DFT results

formula & space group & system & method & slip vector length [Å] \\
\hline
Cu$_{3}$Pt & Pm$\bar{3}$m & 1/2[110](001) slip, slip between atomic layers separated by 1.84 Å & DFT (r2SCAN) & 2.605 \\
Al3Sc & Pm-3m & slip by 1/2[1-10] on (111), between atomic planes 2.29 Å apart, under 3% compressive strain along the plane's normal, counting the work against that constant stress & DFT (r2SCAN) & 2.890 \\
BAs & F$\bar{4}$3m & 1/6[11$\bar{2}$](111) slip, slip between the narrowly spaced planes (glide set), biaxial in-plane strain of +2% & DFT (r2SCAN) & 1.992 \\
GaN & P6$_{3}$mc & 1/3[1$\bar{1}$00](0001) slip, glide-set plane & DFT (r2SCAN) & 1.838 \\
Zr & P63/mmc & slip by 1/3[-12-10] on (10-10), under 3% compressive strain along the plane's normal, counting the work against that constant stress & DFT (r2SCAN) & 3.245 \\
AlN & P63mc & slip by 1/3[1-100] on (0001), in the glide set, with 2×10²⁰ free holes per cm³ & DFT (r2SCAN) & 1.794 \\
C & Fd$\bar{3}$m & 1/6[11$\bar{2}$](111) slip, glide set, electron-doped to 2×10²⁰ e⁻/cm³ & DFT (r2SCAN) & 1.453 \\
Au & Fm$\bar{3}$m & 1/2[1$\bar{1}$0](111) slip & DFT (r2SCAN) & 2.916 \\
In & I4/mmm & 1/2[1$\bar{1}$$\bar{1}$](110) slip & DFT (r2SCAN) & 3.398 \\
SiC & F$\bar{4}$3m & 1/6[11$\bar{2}$](111) slip, glide-set plane & DFT (r2SCAN) & 1.778 \\
Ru & Fm$\bar{3}$m & 1/6[11$\bar{2}$](111) slip, twinning slip on the layer neighbouring an intrinsic stacking fault & DFT (r2SCAN) & 1.546 \\
AuAl$_{2}$ & Fm$\bar{3}$m & 1/2[110](001) slip, slip between atomic layers separated by 1.50 Å & DFT (r2SCAN) & 4.251 \\